Calculations on the band of the symmetric C-H stretch of CH3 bonded to N (5 modes per cell) at the reacting site after the step Zr-O-H* + Hf(NMe2)4 → Zr-O-Hf(NMe2)3* + HNMe2 (earlier: ZrCl4 binds at O-H and loses Cl as HCl, then H2O replaces the grafted group's Cl with OH, releasing HCl (three times)) on low-cristobalite SiO₂(101) (single-silanol coverage: 4.9 nm⁻²) (supercell cross-section 1.6 nm²) with r2SCAN+rVV10 (remark: such values missed their lab check in r2SCAN+rVV10; the product may have lower forms) yield an intensity-weighted mean harmonic frequency of 2936 cm⁻¹, a Morse estimate of the anharmonic vibrational wave number of 2802 cm⁻¹ and a harmonic frequency with H replaced by D of 2109 cm⁻¹.